Simulation summary

Task: estimate the ωB97X-D3(BJ) result for the gas-phase ligand exchange Cu(P(CH3)3)(acac) + BH3 → CuH(P(CH3)3) + BH2OC(CH3)(CHC(CH3)(O)) (acac: acetylacetonate).
Answer: length of the reacting Cu–O bond in the first reactant 1.99 Å, Mayer's bond order for the reacting copper-oxygen bond in the first-listed reactant 0.83, first reactant's Hirshfeld charge on copper 0.29 e, internuclear distance of the reacting B–H bond in the second reactant 1.20 Å, Mayer bond index for the B-H bond that reacts in the second reactant 0.98 and q<sub>Hirshfeld</sub>(B) in reactant 2 0.18 e

Task: estimate the DD-r2SCAN result for Ni on the Zn site in zinc-blende ZnS (spin-polarized, total moment 2 μB at charge state 0 and 1 μB at charge state -1) (remark: such values missed their lab check).
Answer: lattice relaxation energy in charge state 0, starting from the relaxed structure of charge state -1 0.26 eV, Huang–Rhys factor in charge state 0, starting from the geometry of charge state -1 11, effective phonon frequency ħΩ for charge state 0 in the 0/-1 configuration coordinate diagram 20 meV, lattice relaxation energy in charge state -1, starting from the relaxed structure of charge state 0 0.26 eV, Huang–Rhys factor in charge state -1, starting from the geometry of charge state 0 10 and effective phonon frequency ħΩ for charge state -1 in the 0/-1 configuration coordinate diagram 20 meV

Q: What does B2GP-PLYP-D3(BJ)//ωB97X-D3(BJ) give for the gas-phase reaction Sc(tBu)Cl<sub>2</sub> + e⁻ → tBu⁺ + ScCl<sub>2</sub> + 2 e⁻ (remark: not checked against measurements)?
A: The thermodynamic threshold (T = 0 K) is 9.51 eV.

Q: What does r2SCAN+rVV10//rev-vdW-DF2 give for an adlayer of OH on Rh(100) (1.16 nm² cell) (remark: lies above a mixture of thinner and denser layers in rev-vdW-DF2)?
A: The mean formation energy per adsorbate at 5.2 per nm², against H<sub>2</sub>O(g) and H<sub>2</sub>(g) is -0.65 eV and the mean formation energy per adsorbate at 8.6 per nm², against H<sub>2</sub>O(g) and H<sub>2</sub>(g) is -0.53 eV.